Calculated properties

SrCa3Sn2O8 (space group Amm2, #38)
functional: RPA@r2SCAN
E_f: -2.64 eV per atom

GaAlBAs3 (space group Cm)
functional: r2SCAN+rVV10
E_f: -0.26 eV per atom

TaGa2Al (space group I4/mmm, #139)
functional: LDA
remark: doubtful: it includes the strain energy of another functional's geometry
E_f: -0.23 eV per atom

Sc6As2SeS3 (space group C2)
functional: r2SCAN+rVV10
remark: doubtful: it includes the strain energy of another functional's geometry
E_f: -1.97 eV per atom

ordered RbI1.75Cl0.25 (space group Amm2, #38)
functional: MACE-MPA-0 (machine-learned potential)
E_f: -1.22 eV per atom

Ba2InTe4 (space group P2_1/m, #11)
functional: HSE06
remark: doubtful: it includes the strain energy of another functional's geometry
E_f: -1.32 eV per atom

Ba6Sr2Mg (space group Cm, #8)
functional: GGA-PBEsol
E_f: 0.02 eV per atom

FeNi3B2 (space group Fmm2, #42)
functional: optB86b-vdW
remark: doubtful: it includes the strain energy of another functional's geometry
E_f: -0.26 eV per atom

HfAgZn (space group P4/nmm)
functional: MS0
remark: doubtful: it includes the strain energy of another functional's geometry
E_f: -0.12 eV per atom

Cd2Mg5ZnTe8 (space group Amm2, #38)
functional: HSE06
E_f: -0.86 eV per atom

YLuGe2O7 (space group C2, #5)
functional: r²SCAN
E_f: -2.86 eV per atom

Ni2CuAl2 (space group P3m1, #156)
functional: r²SCAN
E_f: -0.34 eV per atom